Calculated properties

| Compound | System | Theory | Remark | Relative weight of the specified vibration in the band [%] |
|---|---|---|---|---|
| α-cristobalite SiO2(101) surface with 4.9 single silanol groups per nm² | band of the bend of OH bonded to Si (mixed with the Si-O stretch of OH bonded to Si; motion of the slab's own bonds; 2 modes per cell) at the reacting site after the step O-HfI3* + H → O-HfI2* + HI (earlier: HfI4 binds at O-H and loses I as HI), lateral cell size 1.6 nm² | r²SCAN+rVV10 | the product may have lower forms | 52 |
| hydroxylated monoclinic HfO2(-111), with 2.3 terminal OH and 2.3 bridging OH per nm² | band of the bend of OH bonded to two Hf (mixed with the symmetric Hf-O stretch of OH bonded to two Hf; the 6th highest in wavenumber of 6 such; one mode per cell) at the reacting site after the step O-H* + TaCl5 → O-TaCl4* + HCl, 1.3 nm² cell | r²SCAN+rVV10 | the product may have lower forms; less sure, as it couples to atoms that were held | 50 |